DFT-r2SCAN predicts that Sc₅HfAs₆ in C2/m, No. 12 has a nearest-neighbour Hf–As distance of 2.71 Å and a nearest-neighbour Sc–As distance of 2.73 Å.
DFT-r2SCAN predicts that K₅Cd₃F₁₂ in P6̄2m, No. 189 has a nearest-neighbour Cd–F distance of 2.14 Å and a nearest-neighbour K–F distance of 2.60 Å.
DFT-r2SCAN predicts that VIr2Zn in P4/mmm has a nearest-neighbour V–Ir distance of 2.60 Å and a nearest-neighbour Ir–Zn distance of 2.67 Å.
r2SCAN+rVV10 predicts that C₁₃H₁₁N₃O₃ in Pc, No. 7 has a nearest-neighbour H–O distance of 0.99 Å, a nearest-neighbour H–N distance of 1.03 Å, a nearest-neighbour C–H distance of 1.08 Å, a nearest-neighbour O–N distance of 1.24 Å, a nearest-neighbour C–N distance of 1.29 Å and a nearest-neighbour C–O distance of 1.34 Å.
DFT-r2SCAN gives Mn₂Pt₉Sn in P4/mmm, No. 123 a nearest-neighbour Mn–Pt distance of 2.76 Å, a NN Pt–Pt separation of 2.76 Å and a nearest-neighbour Pt–Sn distance of 2.79 Å.
r2SCAN+U+rVV10 gives Mn₂ZrF₈·6H₂O in C2/c, No. 15 a nearest-neighbour O–H distance of 0.98 Å, a nearest-neighbour H–F distance of 1.63 Å, a nearest-neighbour Zr–F distance of 2.09 Å and a nearest-neighbour Mn–O distance of 2.11 Å.
DFT-r2SCAN gives Li₂CeSbSe₄ in I4̄m2, No. 119 a nearest-neighbour Li–Se distance of 2.86 Å, a nearest-neighbour Sb–Se distance of 2.87 Å and a nearest-neighbour Ce–Se distance of 2.90 Å.
r2SCAN+rVV10 predicts that Tl2Tm2PaSe6 in C2/m has a nearest-neighbour Tm–Se distance of 2.82 Å, a nearest-neighbour Pa–Se distance of 2.86 Å and a nearest-neighbour Tl–Se distance of 3.28 Å.
DFT-r2SCAN predicts that NaPd₂Ge₂ in I4/mmm, No. 139 has a nearest-neighbour Pd–Ge distance of 2.49 Å and a nearest-neighbour Na–Ge distance of 3.27 Å.
DFT-r2SCAN predicts that Y2FeSn6 in Cmmm has a nearest-neighbour Fe–Sn distance of 2.72 Å, a NN Sn–Sn separation of 2.95 Å and a nearest-neighbour Y–Sn distance of 3.19 Å.
DFT-r2SCAN gives Nb2NiOsSn2 in I-42d a nearest-neighbour Ni–Sn distance of 2.59 Å and a nearest-neighbour Nb–Os distance of 2.63 Å.
r2SCAN+rVV10 predicts that CoSnSe₃ in P2₁/m, No. 11 has a nearest-neighbour Co–Se distance of 2.42 Å and a nearest-neighbour Sn–Se distance of 2.63 Å.